First-principles data

Within HSE06, the neutral Au vacancy (10-fold site) in Al$_{2}$Au$_{4}$ScCa (#166) (32-atom cell, from the pure elements) (remark: doubtful: it includes the strain energy of another functional's geometry) is found to have a formation energy of 0.8 eV. The neutral Pb self-interstitial in Pb$_{2}$Se$_{5}$ (#1) (35-atom cell, Pb-rich) was studied in LDA (remark: doubtful: it includes the strain energy of another functional's geometry), where its formation energy equals -1.0 eV. Within r²SCAN+D3(BJ)-ATM, a neutral H interstitial defect in IrAg$_{2}$CaF$_{8}$ (#10) (36-atom cell, from the pure elements) (remark: doubtful: it includes the strain energy of another functional's geometry) is found to have a formation energy of 1.5 eV. The neutral Hf vacancy in RhMoZrHf (#99) (32-atom cell, from the pure elements) was studied in PET-OMAD-S (machine-learned potential), where its formation energy equals 4.2 eV.